Simulation summary

Ru₉O₁₀ in P1̄
functional: PBEsol
density of states within about 0.4 eV of the Fermi level: 0.755 states/eV per atom
shear modulus (Hill average): 57.47 GPa
Young's modulus (Hill average): 157.6 GPa
Poisson's ratio (Hill average): 0.371
longitudinal speed of sound in a polycrystal: 5.684 km/s
transverse speed of sound in a polycrystal: 2.577 km/s